Relaxed structures from a DFT study of an Al vacancy near the interface of Si3N4 on the polar faces of Al0.25Ga0.75N

They can include metastable forms and reference structures, such as a clean host or a free molecule. Learned potentials proposed many of the starting structures, and made any amorphous part.

A periodic cell (Al19Ga55H21N146Si50, charge +3), relaxed in HSE06:
291
Lattice="11.4786 0 0 -0.4415 11.4701 0 -0.3003 -0.2072 23.7841" pbc="T T T"
H 7.322 10.365 0.011
N 0.006 6.653 0.435
N 10.209 1.227 0.473
Ga 1.854 7.097 0.64
N 9.167 4.431 0.672
N 6.082 5.055 0.749
N 2.156 8.978 0.7
N 6.984 2.02 0.811
N 10.576 9.704 0.801
N 4.309 11.126 0.779
N 3.789 2.799 0.875
N 0.767 3.574 0.855
N 8.305 7.391 0.91
N 5.254 8.095 0.86
N 1.651 0.445 1.004
N 3.108 5.896 1.016
N 7.486 10.456 1.001
Ga 8.747 2.513 1.208
Al 0.408 1.71 1.327
Ga 10.937 4.901 1.342
Ga 10.135 7.883 1.257
Al 9.264 10.997 1.295
Ga 6.552 0.305 1.395
Ga 3.382 0.945 1.427
Ga 5.681 3.238 1.381
Ga 7.816 5.591 1.426
Ga 3.932 9.364 1.445
Al 0.844 10.209 1.371
Ga 2.555 4.205 1.496
Al 4.814 6.335 1.498
Ga 6.991 8.665 1.517
N 8.805 2.493 3.237
N 10.131 7.848 3.247
N 9.269 10.935 3.222
N 0.367 1.768 3.261
N 10.966 4.82 3.276
N 5.073 6.414 3.291
N 0.879 10.051 3.293
N 6.558 0.227 3.355
N 3.505 1.007 3.392
N 5.667 3.342 3.358
N 7.888 5.534 3.358
N 6.985 8.676 3.435
N 3.932 9.353 3.383
N 2.556 4.208 3.604
Ga 1.697 0.493 3.892
Ga 10.095 1.225 3.937
Ga 7.009 2.027 3.914
Ga 9.169 4.237 3.936
Al 6.106 5.094 3.93
Ga 8.274 7.348 3.946
Ga 10.554 9.647 3.927
Ga 0.698 3.478 4.013
Al 5.255 8.063 3.967
Ga 7.485 10.461 3.955
Ga 4.405 11.205 4.022
Ga 3.975 2.772 4.053
Ga 11.102 6.491 4.081
Al 2.272 9.216 4.097
N 2.443 5.437 4.226
N 2.626 5.549 5.477
N 6.14 5.003 5.84
N 1.708 0.415 5.87
N 10.099 1.195 5.883
N 6.998 1.941 5.891
N 0.742 3.471 5.934
N 9.274 4.264 5.885
N -0.069 6.532 5.925
N 8.338 7.343 5.889
N 5.207 8.116 5.869
N 2.184 8.804 5.867
N 10.544 9.628 5.87
N 7.437 10.454 5.91
N 3.933 2.681 5.962
N 4.382 11.087 5.967
Al 1.661 7.084 6.432
Al 6.563 0.199 6.542
Ga 8.768 2.461 6.527
Ga 7.932 5.526 6.499
Ga 7.019 8.666 6.507
Ga 3.47 0.895 6.588
Ga 0.367 1.66 6.584
Ga 5.701 3.225 6.568
Ga 2.547 3.844 6.563
Al 10.975 4.736 6.567
Ga 5.112 6.379 6.586
Ga 10.079 7.886 6.565
Al 3.936 9.337 6.551
Ga 0.806 10.133 6.581
Ga 9.212 10.901 6.558
N 1.75 7.039 8.296
N 6.542 0.191 8.435
N 11.001 4.758 8.428
N 7.836 5.528 8.422
N 6.954 8.602 8.437
N 3.93 9.299 8.411
N 3.429 0.964 8.528
N 0.426 1.661 8.53
N 8.768 2.474 8.455
N 5.644 3.257 8.501
N 2.619 3.97 8.47
N 4.842 6.289 8.453
N 10.117 7.883 8.476
N 0.856 10.149 8.517
N 9.221 10.885 8.494
Ga -0.028 6.57 9.033
Ga 8.319 7.332 9.037
Ga 10.09 1.204 9.137
Ga 6.994 1.967 9.12
Al 3.916 2.718 9.129
Ga 9.202 4.279 9.055
Al 6.132 4.988 9.085
Ga 3.025 5.776 9.088
Al 5.236 8.084 9.059
Ga 2.166 8.816 9.115
Ga 7.436 10.39 9.109
Ga 4.323 11.109 9.095
Al 1.726 0.417 9.193
Ga 0.842 3.475 9.164
Ga 10.561 9.671 9.226
N -0.005 6.618 10.939
N 8.346 7.359 10.927
N 5.215 8.06 10.919
N 3.908 2.739 11.009
N 9.2 4.295 10.96
N 6.133 4.978 10.955
N 2.972 5.816 11.015
N 4.269 11.021 11.015
N 1.686 0.42 11.092
N 10.071 1.273 11.063
N 7.043 1.961 11.071
N 0.825 3.47 11.132
N 2.182 8.774 11.063
N 7.434 10.392 11.056
N 10.559 9.733 11.214
Ga 10.973 4.844 11.548
Ga 6.468 0.149 11.618
Al 8.792 2.56 11.601
Ga 7.865 5.602 11.608
Ga 4.787 6.249 11.577
Ga 10.103 7.877 11.616
Ga 6.989 8.577 11.583
Al 3.928 9.24 11.621
Ga 3.47 0.938 11.73
Al 0.357 1.678 11.67
Ga 5.672 3.204 11.662
Al 1.676 7.045 11.689
Ga 2.611 4.031 11.8
Ga 9.13 11.009 11.795
Ga 0.945 10.088 11.889
H 0.242 1.48 13.242
H 3.658 1.093 13.299
N 6.097 0.029 13.441
N 8.948 2.939 13.394
N 10.8 5.189 13.46
N 8.078 5.757 13.507
N 5.008 6.094 13.46
N 1.389 7.146 13.547
N 9.987 7.8 13.496
N 6.974 8.263 13.456
N 4.053 8.678 13.554
N 5.574 3.133 13.742
N 2.948 4.276 13.662
N 9.027 -0.006 13.814
N 1.566 9.822 13.812
H -0.018 4.524 13.895
Si 9.155 4.557 13.947
H 4.258 9.61 13.949
H 6.542 3.393 13.96
Si 8.391 7.402 14.019
Si -0.217 6.832 14.124
Si 5.483 7.605 14.053
Si 4.547 4.646 14.231
H 0.452 2.643 14.329
Si 2.377 8.338 14.322
H 9.323 10.977 14.378
Si 5.628 1.355 14.485
Si 6.96 11.192 14.502
Si 8.851 1.725 14.584
N 0.553 3.392 15.021
Si 2.172 3.908 15.135
Si 0.897 10.606 15.11
N 7.275 1.387 15.167
N 1.533 0.807 15.382
N 10.673 10.657 15.53
N 9.206 4.314 15.611
N 3.371 2.752 15.714
N 8.457 7.861 15.716
N 4.664 0.485 15.779
N 10.107 1.84 15.779
N 5.682 7.657 15.759
N 6.583 10.183 15.796
N -0.394 6.792 15.87
Si 10.619 3.461 16.044
N 4.697 4.845 15.957
N 2.804 8.053 16.009
Si -0.089 0.812 16.14
Si 3.027 1.19 16.15
H 9.032 5.103 16.218
N 1.94 5.263 16.255
Si 7.027 8.595 16.295
Si 9.797 7.59 16.748
N 1.276 10.023 16.746
Si 4.367 7.94 16.752
Si 5.264 10.874 16.784
H 6.411 2.071 16.947
Si 4.528 3.356 16.855
Si 0.485 5.757 17.007
Si 3.432 5.407 17.06
Si -0.373 10.201 17.149
Si 2.505 9.175 17.447
N 4.235 9.586 17.384
N 11.065 4.226 17.484
N 5.681 2.374 17.596
H 6.794 6.048 17.686
N 2.589 1.365 17.796
N 10.291 8.92 17.795
N -0.146 0.316 17.864
N 9.386 6.439 17.94
N 6.827 0.13 18.043
N 4.042 6.717 17.959
N 7.067 8.781 18.009
N 3.486 4.021 18.07
H 2.017 0.633 18.189
N 0.592 6.762 18.44
H 8.743 2.16 18.517
Si 7.912 6.003 18.643
Si 7.357 10.373 18.733
Si 2.661 2.743 18.796
Si 10.053 3.906 18.916
Si 5.895 1.29 19.018
N 9.642 2.223 18.986
N 8.346 4.447 19.212
Si 10.55 6.533 19.215
N 2.101 8.867 19.194
Si 10.354 0.694 19.265
N 8.966 10.683 19.36
Si 10.099 9.311 19.491
Si 6.472 8.144 19.56
Si 4.261 6.298 19.675
N 4.963 -0.042 19.84
N 1.284 3.045 19.828
Si 1.595 7.284 19.769
N 10.925 5.008 19.947
N 3.78 2.324 20.006
N 5.408 4.925 20.045
N 2.548 5.879 20.134
N 7.467 6.879 20.088
N 4.871 7.948 20.132
N 6.371 2.496 20.239
N 9.883 7.785 20.177
N 6.621 9.769 20.174
Si 7.083 4.064 20.287
N 2.126 0.338 20.378
Si 1.129 4.675 20.448
Si 1.706 10.085 20.428
N -0.037 9.897 20.458
Si 4.872 3.388 20.621
Si 3.754 0.765 20.671
Si 4.769 9.759 20.66
Si 1.115 1.62 20.905
N 10.979 0.953 20.999
H -0.397 10.712 20.966
Si 8.645 7.395 21.294
N 0.682 7.379 21.415
H 0.161 8.258 21.373
N 3.122 9.908 21.549
Si 7.25 10.106 21.762
N 8.369 0.291 22.024
N 7.317 4.318 22.035
N 0.759 4.853 22.177
N 9.473 6.025 22.178
N 8.179 8.751 22.188
H 7.554 0.859 22.271
Si 9.807 1.269 22.346
N 4.474 3.679 22.282
N 5.524 10.176 22.268
N 4.04 0.981 22.363
N 1.64 2.314 22.413
N 10.099 3.052 22.396
Si -0.268 6.224 22.364
H 5.459 6.175 22.39
Si 8.919 4.405 22.67
Si 5.745 4.779 22.775
Si 4.051 10.869 22.799
Si 3.389 2.459 22.907
Si 0.354 3.374 22.889
H 1.981 9.006 23.491
H 4.997 7.961 23.626
H 10.217 9.487 23.561
H 7.931 7.347 23.682

A periodic cell (Al19Ga55H21N146Si50, charge +2, net moment 1 μB), relaxed in HSE06:
291
Lattice="11.4786 0 0 -0.4415 11.4701 0 -0.3003 -0.2072 23.7841" pbc="T T T"
H 7.338 10.311 0.011
N 10.221 1.19 0.467
N 0.081 6.603 0.591
N 9.185 4.392 0.67
N 6.107 5.012 0.733
N 7.008 1.965 0.8
N 3.839 2.695 0.798
N 0.757 3.506 0.813
N 10.587 9.66 0.838
N 4.309 11.052 0.762
N 8.318 7.364 0.92
N 5.251 8.045 0.866
N 1.648 0.372 1.014
Ga 2.582 4.105 1.044
N 2.121 8.808 0.966
N 7.493 10.414 1.002
N 3.132 5.785 1.079
Ga 8.765 2.484 1.21
Al 0.422 1.653 1.33
Ga 5.715 3.197 1.342
Ga 10.147 7.843 1.333
Al 9.273 10.955 1.305
Ga 6.554 0.254 1.398
Ga 3.384 0.861 1.398
Ga 10.945 4.867 1.37
Ga 7.837 5.568 1.433
Al 4.838 6.278 1.514
Ga 1.802 6.97 1.538
Ga 6.988 8.623 1.534
Ga 3.922 9.301 1.497
Al 0.852 10.14 1.466
N 8.833 2.512 3.237
N 9.274 10.947 3.228
N 0.409 1.779 3.266
N 5.696 3.335 3.316
N 10.97 4.857 3.295
N 5.107 6.431 3.29
N 10.123 7.843 3.299
N 6.544 0.216 3.357
N 3.514 0.947 3.361
N 7.885 5.536 3.357
N 7 8.675 3.443
N 3.914 9.319 3.425
N 0.896 10.025 3.372
N 1.803 6.973 3.673
Ga 1.711 0.425 3.925
Ga 10.103 1.222 3.945
Ga 7.062 2.004 3.905
Al 6.108 5.106 3.941
Ga 9.175 4.284 3.956
Ga 8.315 7.352 3.965
Al 5.268 8.08 3.985
Ga 10.559 9.642 3.955
Ga 7.487 10.455 3.967
Ga 4.39 11.099 4.034
Ga 4.195 2.536 4.072
Ga 0.533 3.487 4.057
Ga -0.115 6.598 4.068
Al 2.205 8.851 4.089
N 2.423 5.819 4.284
N 2.778 5.932 5.659
N 6.081 5.058 5.833
N 1.685 0.489 5.885
N 10.094 1.247 5.888
N 6.973 1.984 5.878
N 3.87 2.795 5.894
N 0.743 3.566 5.919
N 9.237 4.312 5.9
N 8.304 7.38 5.903
N 5.173 8.174 5.872
N 10.521 9.672 5.897
N 7.417 10.485 5.918
N -0.106 6.586 5.986
N 2.151 8.909 5.955
N 4.359 11.165 5.978
Ga 4.767 6.37 6.41
Al 6.544 0.237 6.538
Ga 8.75 2.512 6.524
Ga 5.681 3.298 6.547
Ga 2.53 4.086 6.488
Ga 7.851 5.584 6.497
Al 1.613 7.195 6.528
Ga 6.96 8.672 6.505
Ga 3.432 0.969 6.586
Ga 0.368 1.731 6.589
Al 10.936 4.836 6.571
Ga 10.051 7.912 6.568
Al 3.892 9.398 6.55
Ga 0.804 10.185 6.582
Ga 9.195 10.935 6.563
N 6.524 0.234 8.432
N 2.594 4.035 8.427
N 10.97 4.801 8.437
N 7.804 5.567 8.423
N 4.779 6.327 8.387
N 1.7 7.114 8.383
N 6.927 8.64 8.442
N 3.909 9.353 8.422
N 3.407 1.023 8.521
N 0.404 1.718 8.531
N 8.741 2.514 8.452
N 5.612 3.297 8.476
N 10.081 7.932 8.493
N 0.826 10.213 8.536
N 9.197 10.932 8.501
Ga 9.169 4.321 9.047
Al 6.076 5.055 9.033
Ga -0.068 6.62 9.049
Ga 8.288 7.373 9.033
Al 5.202 8.099 9.016
Ga 10.068 1.248 9.129
Ga 6.966 2.011 9.104
Al 3.88 2.78 9.1
Ga 0.828 3.533 9.143
Ga 3.002 5.836 9.088
Ga 2.142 8.882 9.128
Ga 7.41 10.421 9.098
Ga 4.304 11.152 9.082
Al 1.703 0.469 9.191
Ga 10.539 9.713 9.223
N 6.106 5.012 10.922
N 8.327 7.384 10.93
N 5.196 8.082 10.901
N 3.884 2.778 10.989
N 9.177 4.318 10.957
N 2.95 5.846 11.023
N -0.033 6.648 10.957
N 4.252 11.057 11.009
N 1.674 0.46 11.097
N 10.054 1.303 11.059
N 7.022 1.991 11.06
N 0.811 3.505 11.122
N 2.166 8.813 11.08
N 7.417 10.416 11.051
N 10.543 9.763 11.224
Ga 10.951 4.871 11.538
Ga 6.454 0.175 11.602
Al 8.771 2.584 11.589
Ga 5.652 3.239 11.63
Ga 7.839 5.624 11.591
Ga 4.767 6.276 11.564
Ga 10.082 7.906 11.618
Ga 6.967 8.598 11.572
Al 3.918 9.267 11.608
Ga 3.462 0.978 11.714
Al 0.34 1.716 11.659
Al 1.656 7.077 11.681
Ga 2.593 4.066 11.792
Ga 9.115 11.034 11.779
Ga 0.933 10.121 11.886
H 0.225 1.512 13.233
H 3.689 1.132 13.288
N 6.094 0.022 13.429
N 8.934 2.941 13.39
N 10.79 5.191 13.458
N 8.067 5.759 13.498
N 5.003 6.097 13.452
N 1.385 7.15 13.548
N 9.983 7.803 13.503
N 6.971 8.269 13.452
N 4.053 8.681 13.552
N 5.571 3.135 13.725
N 2.949 4.272 13.66
N 9.02 -0.002 13.809
N 1.572 9.827 13.814
H 6.543 3.388 13.934
H -0.025 4.525 13.882
Si 9.145 4.56 13.939
H 4.258 9.612 13.948
Si 8.387 7.401 14.012
Si 5.482 7.606 14.045
Si -0.22 6.831 14.12
Si 4.551 4.644 14.218
H 0.45 2.644 14.31
Si 2.379 8.338 14.316
H 9.317 10.976 14.363
Si 5.615 1.349 14.464
Si 6.955 11.185 14.492
Si 8.842 1.722 14.576
N 0.556 3.386 15.011
Si 2.176 3.895 15.128
Si 0.9 10.6 15.112
N 7.264 1.381 15.158
N 1.529 0.801 15.382
N 10.675 10.645 15.53
N 9.206 4.311 15.604
N 3.377 2.735 15.707
N 8.462 7.839 15.717
N 4.664 0.466 15.771
N 10.103 1.832 15.771
N 5.686 7.642 15.754
N 6.587 10.166 15.785
N 4.706 4.826 15.949
N -0.384 6.778 15.871
Si 10.62 3.454 16.029
N 2.807 8.039 16.005
Si -0.094 0.802 16.135
Si 3.029 1.173 16.143
H 9.038 5.097 16.216
N 1.95 5.241 16.258
Si 7.033 8.576 16.289
Si 9.807 7.571 16.749
Si 4.372 7.92 16.747
N 1.285 10.016 16.748
Si 4.542 3.334 16.843
Si 5.27 10.854 16.773
H 6.42 2.044 16.921
Si 0.495 5.74 17.007
Si 3.443 5.382 17.057
Si -0.365 10.188 17.147
Si 2.511 9.154 17.44
N 4.244 9.566 17.379
N 11.072 4.204 17.474
N 5.698 2.347 17.58
H 6.811 6.046 17.712
N 2.601 1.345 17.792
N 10.307 8.901 17.791
N -0.141 0.303 17.859
N 9.409 6.421 17.947
N 6.862 0.105 18.026
N 4.052 6.693 17.953
N 7.088 8.752 18.005
N 3.507 3.995 18.068
H 2.031 0.612 18.183
N 0.612 6.728 18.449
H 8.769 2.132 18.492
Si 7.941 5.985 18.654
Si 7.38 10.342 18.725
Si 2.677 2.721 18.794
Si 10.073 3.877 18.909
Si 5.933 1.261 18.997
N 9.653 2.196 18.987
N 8.367 4.419 19.198
Si 10.575 6.498 19.228
N 2.116 8.83 19.182
Si 10.365 0.668 19.264
N 8.985 10.654 19.358
Si 10.121 9.282 19.488
Si 6.514 8.107 19.565
Si 4.281 6.27 19.665
N 4.998 -0.077 19.802
N 1.3 3.018 19.825
Si 1.615 7.253 19.785
N 10.938 4.966 19.949
N 3.791 2.291 20.01
N 5.435 4.897 20.03
N 2.571 5.846 20.135
N 7.516 6.851 20.112
N 4.907 7.91 20.118
N 6.398 2.471 20.219
N 9.919 7.759 20.18
N 6.651 9.737 20.168
Si 7.114 4.04 20.28
N 2.149 0.296 20.354
N -0.016 9.87 20.447
Si 1.726 10.04 20.419
Si 1.14 4.651 20.458
Si 3.783 0.71 20.633
Si 4.901 3.357 20.593
Si 4.798 9.719 20.638
Si 1.137 1.576 20.884
N 10.997 0.919 20.993
H -0.373 10.681 20.962
Si 8.71 7.37 21.323
N 0.72 7.352 21.427
H 0.166 8.208 21.37
N 3.153 9.863 21.51
Si 7.273 10.069 21.761
N 8.381 0.258 22.017
N 7.362 4.314 22.021
N 0.798 4.805 22.197
N 9.573 6.026 22.246
N 8.218 8.731 22.19
H 7.569 0.819 22.293
N 4.085 0.901 22.32
Si 9.817 1.228 22.345
N 4.519 3.627 22.261
N 5.545 10.122 22.252
N 1.664 2.262 22.395
N 10.104 3.014 22.372
H 5.464 6.134 22.375
Si -0.138 6.228 22.502
Si 8.964 4.403 22.676
Si 3.448 2.37 22.832
Si 0.338 3.313 22.844
Si 5.779 4.747 22.761
Si 4.062 10.785 22.785
H 4.981 7.925 23.634
H 10.257 9.44 23.599
H 7.967 7.333 23.695
H 1.842 8.496 23.731

A periodic cell (Al19Ga55H21N146Si50, charge +2, net moment 1 μB), relaxed in HSE06:
291
Lattice="11.4786 0 0 -0.4415 11.4701 0 -0.3003 -0.2072 23.7841" pbc="T T T"
H 7.275 10.293 0.008
N 10.2 1.167 0.461
N 0.079 6.586 0.592
N 9.187 4.379 0.678
N 6.113 4.991 0.733
N 6.996 1.953 0.801
N 3.833 2.67 0.842
N 5.231 8.017 0.847
N 10.566 9.639 0.825
N 4.304 11.027 0.763
N 0.764 3.474 0.859
N 8.303 7.343 0.92
N 2.118 8.776 0.942
N 1.639 0.347 0.968
N 7.466 10.392 0.994
Ga 8.752 2.466 1.215
Al 0.398 1.615 1.326
N 3.111 5.653 1.265
Ga 10.135 7.823 1.321
Al 9.248 10.937 1.293
Ga 6.538 0.245 1.401
Ga 3.373 0.831 1.4
Ga 5.693 3.17 1.357
Ga 10.954 4.826 1.384
Ga 7.845 5.541 1.437
Al 0.834 10.124 1.433
Al 4.869 6.249 1.464
Ga 1.777 6.954 1.523
Ga 6.976 8.606 1.525
Ga 3.911 9.289 1.491
Ga 2.552 3.883 1.7
N 0.345 1.705 3.249
N 8.787 2.495 3.237
N 9.233 10.922 3.219
N 5.627 3.321 3.327
N 11.013 4.817 3.306
N 5.079 6.404 3.257
N 10.099 7.827 3.291
N 0.858 10.015 3.342
N 6.523 0.2 3.356
N 3.486 0.906 3.36
N 7.875 5.509 3.365
N 6.964 8.642 3.44
N 3.892 9.304 3.425
N 1.772 7.024 3.632
Ga 1.678 0.414 3.89
Ga 10.082 1.221 3.928
Ga 6.987 2.006 3.898
Ga 3.894 2.703 3.912
Ga 0.843 3.461 3.883
Ga 9.218 4.245 3.938
Al 6.095 5.057 3.926
Ga 10.529 9.638 3.937
Ga 8.295 7.33 3.957
Al 5.232 8.074 3.977
Ga 7.46 10.444 3.95
Ga 4.359 11.127 4.026
Ga -0.171 6.568 4.059
Al 2.169 8.904 4.076
N 2.466 5.971 4.253
N 2.571 5.978 5.514
N 3.868 2.794 5.846
N 0.777 3.567 5.841
N 6.106 5.044 5.828
N 1.678 0.49 5.865
N 10.083 1.242 5.879
N 6.968 1.975 5.876
N 9.254 4.293 5.887
N 8.291 7.373 5.9
N 5.163 8.154 5.875
N 2.139 8.934 5.943
N 10.512 9.67 5.886
N 7.411 10.482 5.908
N -0.13 6.591 5.973
N 4.358 11.15 5.976
Al 6.537 0.235 6.528
Ga 3.434 0.977 6.542
Ga 0.364 1.751 6.536
Ga 8.744 2.5 6.509
Ga 5.657 3.264 6.511
Ga 2.533 4.01 6.478
Al 10.965 4.804 6.522
Ga 7.907 5.556 6.49
Al 1.549 7.264 6.527
Ga 6.98 8.694 6.505
Ga 5.05 6.413 6.574
Ga 10.034 7.92 6.562
Al 3.881 9.402 6.552
Ga 0.786 10.213 6.574
Ga 9.193 10.942 6.551
N 6.526 0.232 8.426
N 8.744 2.514 8.442
N 2.607 4.051 8.411
N 10.986 4.798 8.404
N 7.815 5.564 8.417
N 1.707 7.12 8.366
N 6.931 8.643 8.441
N 3.912 9.351 8.423
N 3.41 1.03 8.495
N 0.409 1.727 8.499
N 5.616 3.298 8.458
N 4.818 6.335 8.451
N 10.084 7.931 8.486
N 0.826 10.215 8.528
N 9.2 10.932 8.493
Ga 9.19 4.315 9.033
Ga -0.068 6.613 9.037
Ga 8.294 7.371 9.034
Ga 10.078 1.253 9.111
Ga 6.971 2.01 9.093
Al 3.89 2.78 9.089
Ga 0.833 3.533 9.127
Al 6.108 5.026 9.062
Ga 2.999 5.841 9.083
Al 5.214 8.131 9.055
Ga 2.142 8.892 9.13
Ga 7.417 10.43 9.099
Ga 4.303 11.164 9.072
Al 1.705 0.479 9.167
Ga 10.541 9.716 9.219
N 9.19 4.322 10.946
N 6.12 5.008 10.938
N -0.024 6.65 10.945
N 8.333 7.387 10.93
N 5.204 8.095 10.923
N 10.063 1.307 11.046
N 3.892 2.784 10.978
N 2.96 5.854 11.014
N 4.256 11.064 11.001
N 1.677 0.464 11.076
N 7.028 1.994 11.052
N 0.821 3.511 11.106
N 2.172 8.818 11.078
N 7.423 10.422 11.05
N 10.547 9.766 11.22
Ga 10.963 4.873 11.535
Ga 6.457 0.181 11.601
Al 0.348 1.72 11.645
Al 8.78 2.588 11.582
Ga 5.657 3.234 11.638
Ga 7.855 5.625 11.596
Ga 4.777 6.28 11.569
Ga 10.091 7.908 11.617
Ga 6.98 8.606 11.583
Al 3.921 9.28 11.62
Ga 3.461 0.983 11.704
Al 1.662 7.083 11.68
Ga 2.601 4.069 11.788
Ga 9.122 11.042 11.777
Ga 0.936 10.13 11.883
H 0.24 1.521 13.22
H 3.669 1.133 13.276
N 6.099 0.032 13.429
N 8.943 2.946 13.383
N 10.8 5.194 13.454
N 8.078 5.763 13.501
N 5.008 6.104 13.455
N 1.391 7.156 13.546
N 9.99 7.806 13.501
N 6.98 8.273 13.457
N 4.058 8.691 13.557
N 5.576 3.138 13.726
N 2.955 4.279 13.656
N 9.028 0.003 13.805
N 1.574 9.833 13.811
H 6.548 3.394 13.934
H -0.016 4.528 13.882
Si 9.156 4.563 13.939
Si 8.396 7.405 14.018
H 4.261 9.619 13.96
Si -0.213 6.835 14.123
Si 5.488 7.613 14.05
Si 4.555 4.651 14.221
H 0.459 2.649 14.315
Si 2.383 8.345 14.32
H 9.325 10.982 14.361
Si 5.627 1.357 14.473
Si 6.962 11.192 14.493
Si 8.852 1.729 14.573
N 0.562 3.394 15.011
Si 2.182 3.904 15.129
Si 0.904 10.606 15.112
N 7.276 1.388 15.158
N 1.534 0.807 15.38
N 10.679 10.651 15.531
N 9.215 4.315 15.603
N 3.382 2.744 15.706
N 8.468 7.845 15.721
N 4.671 0.476 15.773
N 10.112 1.839 15.768
N 5.692 7.651 15.757
N 6.594 10.175 15.787
N 4.71 4.834 15.95
N -0.379 6.782 15.872
Si 10.629 3.459 16.034
N 2.813 8.045 16.007
Si -0.088 0.806 16.139
Si 3.032 1.183 16.145
H 9.04 5.099 16.215
N 1.956 5.251 16.256
Si 7.04 8.585 16.295
N 1.29 10.02 16.746
Si 4.545 3.342 16.847
Si 9.813 7.575 16.755
Si 4.377 7.928 16.752
Si 5.277 10.863 16.78
H 6.429 2.058 16.937
Si 0.502 5.746 17.012
Si 3.448 5.392 17.06
Si -0.361 10.193 17.149
Si 2.515 9.162 17.445
N 4.247 9.575 17.38
N 11.08 4.211 17.479
N 5.699 2.358 17.588
H 6.82 6.05 17.718
N 2.599 1.358 17.791
N 10.312 8.906 17.793
N -0.136 0.308 17.86
N 6.855 0.114 18.034
N 9.417 6.425 17.953
N 4.059 6.7 17.957
N 7.091 8.762 18.009
N 3.509 4.005 18.068
H 2.034 0.623 18.188
H 8.771 2.141 18.511
N 0.62 6.735 18.452
Si 7.949 5.989 18.662
Si 7.381 10.354 18.731
Si 2.686 2.728 18.8
Si 10.083 3.883 18.918
Si 5.919 1.271 19.011
N 9.664 2.203 18.99
N 8.376 4.424 19.205
Si 10.584 6.504 19.235
N 2.121 8.84 19.186
Si 10.374 0.675 19.273
N 8.99 10.662 19.357
Si 10.125 9.29 19.492
Si 6.519 8.116 19.571
Si 4.288 6.275 19.673
N 4.996 -0.072 19.819
N 1.318 3.028 19.84
Si 1.622 7.262 19.79
N 3.823 2.288 19.989
N 5.441 4.899 20.046
N 10.95 4.973 19.958
N 2.58 5.858 20.144
N 7.522 6.859 20.116
N 4.912 7.916 20.124
N 6.408 2.473 20.233
N 9.925 7.765 20.184
N 6.655 9.745 20.172
Si 7.123 4.038 20.287
N 2.154 0.311 20.364
N -0.011 9.88 20.446
Si 1.731 10.055 20.423
Si 1.151 4.656 20.477
Si 4.906 3.358 20.613
Si 4.802 9.73 20.646
Si 3.786 0.725 20.656
Si 1.142 1.59 20.904
N 11.003 0.927 20.997
H -0.369 10.69 20.963
Si 8.715 7.378 21.328
N 0.724 7.361 21.432
H 0.17 8.216 21.374
N 3.155 9.873 21.517
Si 7.28 10.085 21.764
N 8.385 0.274 22.005
N 7.379 4.308 22.027
N 0.82 4.822 22.215
N 8.224 8.742 22.192
H 7.571 0.836 22.269
N 4.077 0.924 22.343
N 4.514 3.633 22.278
N 9.577 6.031 22.253
N 5.549 10.134 22.258
Si 9.826 1.241 22.353
N 1.679 2.273 22.406
N 10.142 3.025 22.397
H 5.487 6.128 22.392
Si -0.136 6.227 22.502
Si 8.985 4.394 22.684
Si 5.794 4.732 22.761
Si 4.061 10.802 22.789
Si 3.424 2.396 22.893
Si 0.399 3.332 22.907
H 4.973 7.926 23.617
H 10.216 9.418 23.586
H 7.951 7.301 23.694
H 1.843 8.488 23.705
